Computed values

Crystal	Theory	Remark	log10 k_fwd (s⁻¹) at 200 °C	log10 k_fwd (s⁻¹) at 300 °C	log10 k_fwd (s⁻¹) at 400 °C	log10 of the reverse rate constant in s⁻¹ at 300 °C, per site at unit coverages	log10 of the reactive sticking probability at 300 °C
decomposition of surface-bound SiF3CH3 to surface-bound SiF2CH3 and fluorine adatom on Ru(0001)	harmonic transition-state theory on optB88-vdW//rev-vdW-DF2	the same calculation in rev-vdW-DF2 missed its lab check on barriers; DFT didn't follow the whole path	6.2	7.1	7.7	10.4	-5.1
decomposition of surface-bound AlHCl2 to surface-bound AlHCl and chlorine adatom on Mo(110)	harmonic transition-state theory on RPBE//rev-vdW-DF2	no saddle was found on the path	13.0	13.1	13.1	6.0	0.0